Simulation summary

| Formula | Functional | Shortest Ti–N bond length between adsorbate and surface [Å] | d_min(Ti_ads-Ti_surf) [Å] | Shortest N–Ti bond length between adsorbate and surface [Å] | Longest Ti–N bond in the adsorbed species [Å] | Longest C–N bond in the adsorbed species [Å] |
|---|---|---|---|---|---|---|
| Ti(N(CH₃)₂)(NH₃) on the mixed N/Ti termination of TiN(100) | rev-vdW-DF2 | 1.90 | 2.79 | 2.30 | 2.21 | 1.47 |